Calculated properties

crystal; symmetry; method; result
Ag9InGa2; P4/mmm; DFT (r2SCAN); "average volume of silver atoms by Bader partitioning 17.7 Å3; average volume of indium atoms by Bader partitioning 18.2 Å3; average volume of gallium atoms by Bader partitioning 15.7 Å3"
Zr3Mn4Ge4; Immm, no. 71; DFT (r2SCAN); "logarithmic volume derivative of the magnetic moment 1.12; inverse volume compressibility 110 GPa"
Zr3Ni; Cmcm; DFT (r2SCAN); cell volume per atom 19.9 Å^3/atom
TlIn5Br6; C2/m, no. 12; r2SCAN+SOC; "spin splitting of the valence band 0.00 meV; valence-band spin-splitting strength αv 0.00 eV Å; conduction-band spin splitting Δc 0.00 meV; conduction-band spin-splitting coefficient α 0.00 eV Å"